DFT results

## intermetallic TiNbPd4 [#47]
DFT-r2SCAN results
formation energy: -0.54 eV/atom

## Na2ThPbSeS3 [#6]
DFT-HSE06 results
transverse speed of sound in a polycrystal: 2.033 km/s
elastic Debye temperature: 227.3 K

## Be2Zn3STe4 [#160]
DFT-PBEsol results
elastic constant C13: 33.30 GPa
elastic constant C33: 118.4 GPa
elastic constant C44: 24.04 GPa
Poisson's ratio (Hill average): 0.317
longitudinal speed of sound in a polycrystal: 4.102 km/s
transverse speed of sound in a polycrystal: 2.125 km/s

## Mg4VPAs6 [#8]
DFT-HSE06 results
electron effective mass: 0.72 m_e

## intermetallic Sr2Rh3Sn [#166]
PET-OMat-S (machine-learned potential) results
volume: 21.1 Å³/atom

## Ga2S3 [Imm2], +1% biaxial strain in the (001) plane, other dimensions held
GW (G₀W₀@r2SCAN) results
calculated band gap: 3.03 eV
lab value: unstrained Ga2S3 (α, monoclinic, Cc): optical gap 3.44 eV

## ordered AlP0.8Sb0.2 [#160], ε_biax = +1% in the (0001) plane
DFT-PBEsol results
volume: 22.3 Å³/atom

## CdHg2S3 (cadmium mercury sulfide) [#156]
B3LYP results
calculated smallest direct gap: 1.040 eV

## orthorhombic SrCuO2, at 7.5 GPa
PET-MAD-S 1.6 (machine-learned potential) results
lowest optical phonon at the zone centre (negative if imaginary): 68.53 cm⁻¹

## ordered In0.75Al0.25P0.5Sb0.5 [#25], lattice fixed to that of In3AlP2As2
DFT-r2SCAN results
mean distance to the nearest neighbour: 2.515 Å
mean distance from the Sb site to its 4 nearest neighbours: 2.650 Å

## Mg6Se2TeS3 [P1]
GAM results
remark: doubtful
hole mass (harmonic mean over directions): 0.804 m_e

## Y2Co3Ge (yttrium cobalt germanide) [#166]
DFT-r2SCAN results
density of states within about 0.4 eV of the Fermi level: 1.050 states/eV per atom
highest zone-centre vibration of the computed cell: 278.1 cm⁻¹

## Re3FeB4 (rhenium iron boride) [#6]
DFT-r2SCAN results
formation energy: -0.18 eV/atom

## Na2LaAgI6 [P-3m1]
DFT-r2SCAN results
volume: 58.2 Å³/atom

## Sc6GaN7 (scandium gallium nitride) [#71]
MACE-MPA-0 (machine-learned potential) results
bulk modulus: 194 GPa

## fcc Al, -1.2% axial strain in the [111] direction
PET-OMat-S (machine-learned potential) results
energy relative to the unstrained cell: 0.624 meV/atom
uniaxial stress, positive in tension: -1.005 GPa